DFT results

- V$_2$TiHfSe$_2$Te$_6$ (P1), at the lattice parameters of HfTiZr$_2$Se$_2$Te$_6$: r²SCAN+D3(BJ) DOS within ~0.4 eV of E$_F$ 0.504 states/eV per atom, spin polarization near E$_F$ 55.71 %, largest on-site spin moment 1.732 μ_B
- C4O2Se4 (P21/c), +1.5% biaxial strain in the (010) plane: rVV10 (remark: doubtful) harmonic mean of the directional hole effective masses 2.579 m₀